Simulation summary

Task: estimate the r2SCAN result for C8Cl3SSc4Zr6 (P-3m1).
Answer: crystal density 4.69 g cm⁻³, energy relative to competing phases 98 meV/atom, E_coh 6.63 eV atom⁻¹ and electronic DOS g(E_F) 0.15 per eV per atom

Task: estimate the r2SCAN+rVV10 result for NbPdAs8 (P-31c).
Answer: crystal density 6.94 g cm⁻³, energy relative to competing phases 57 meV/atom, E_coh 3.81 eV atom⁻¹ and electronic DOS g(E_F) 0.27 per eV per atom

Q: What does r2SCAN+rVV10 give for Rb2MnSnSe2S2 (P-421m)?
A: The crystal density is 4.23 g cm⁻³, the energy relative to competing phases is 20 meV/atom and the E_coh is 3.57 eV atom⁻¹.

Task: estimate the r2SCAN result for AsScTe (P2_13).
Answer: crystal density 5.15 g cm⁻³, energy relative to competing phases 192 meV/atom and E_coh 4.01 eV atom⁻¹

Q: What does r2SCAN give for HfS3Zr (C2/m)?
A: The crystal density is 6.02 g cm⁻³, the energy relative to competing phases is 8 meV/atom, the E_coh is 6.00 eV atom⁻¹ and the electronic DOS g(E_F) is 0.43 per eV per atom.

Task: estimate the r2SCAN result for LiMn2Pt5 (Cmmm).
Answer: crystal density 15.54 g cm⁻³, energy relative to competing phases 37 meV/atom, E_coh 5.14 eV atom⁻¹ and electronic DOS g(E_F) 0.44 per eV per atom

Q: What does r2SCAN give for Cs5O5Sb (Pna2_1) (spin polarization neglected)?
A: The crystal density is 4.80 g cm⁻³ and the E_coh is 3.36 eV atom⁻¹.

Task: estimate the PBEsol result for C8Na3O8Zr12 (R-3m).
Answer: crystal density 5.73 g cm⁻³, energy relative to competing phases 25 meV/atom and electronic DOS g(E_F) 0.12 per eV per atom

Task: estimate the r2SCAN result for Ba4GeSe2 (I-42d).
Answer: crystal density 5.13 g cm⁻³, energy relative to competing phases 51 meV/atom and E_coh 4.03 eV atom⁻¹

Task: estimate the r2SCAN+U result for Fe2O5Y (Cmc2_1).
Answer: crystal density 4.47 g cm⁻³ and energy relative to competing phases 161 meV/atom

Q: What does r2SCAN+rVV10 give for Cl6K2PbSn (P2_1/c)?
A: The crystal density is 3.39 g cm⁻³, the energy relative to competing phases is 33 meV/atom and the E_coh is 3.34 eV atom⁻¹.

Task: estimate the r2SCAN result for Ir3Sb2Te9 (Cmcm).
Answer: crystal density 8.12 g cm⁻³, energy relative to competing phases 107 meV/atom, E_coh 3.54 eV atom⁻¹ and electronic DOS g(E_F) 0.29 per eV per atom